Simulation summary

ZrNiInSe₃ [Cmcm], Co dopant on a Ni site, 1 out of 6 | r2SCAN+rVV10 | largest single-site spin moment (m_max) 2.168 μB
SmSF [P4/nmm], (100) facet, 3.9 Å thick film | HISS (remark: doubtful) | electron affinity 4.11 eV
Y4GaAsS2 [P2/m] | LDA | DOS within ~0.4 eV of EF 0.346 states/eV per atom
Mo₂IrNiGe₂ [P4̄m2], (001) facet, 6.3 Å thick film | HSEsol | magnetic moment 0.45 μB/atom